Formula & Space group & Case & Theory & Formation energy [eV] \\
\hline
HoWB$_{4}$ & Pbam, no. 55 & neutral W-site vacancy (V$_\text{W}$), W-rich limit & r2SCAN meta-GGA & 3.41 \\